First-principles data

DFT-r2SCAN gives Sr2PtO3 (Immm) an effective mass of electrons of 0.42 m0.
DFT-HSE06 gives Ca2NiIrO6 (C2/m) a calculated band-gap energy of 1.72 eV.